Simulation summary

## a-In–Ga–Zn–O with cation ratio In:Ga:Zn = 2:2:1, O atom (bonded to 2 In, 1 Ga and 1 Zn; 3.61 Å from the defect) at interstitial H (charge -1; as H on metal; nearest metals In at 1.9 Å, In at 2.0 Å, Ga at 2.8 Å, Ga at 3.0 Å and In at 3.3 Å)
r²SCAN results
remark: not checked against measurements; a learned potential made the glass; usually not the lowest form at this charge; without the cell's charged background, about 0.2 eV higher per unit of positive charge; with the core hole its sign may differ
ΔEB(O 1s, initial state) with respect to the pristine-film O average: 0.04 eV
initial-state contribution to the O 1s binding energy shift, referenced to the same atom with no defect present: -0.05 eV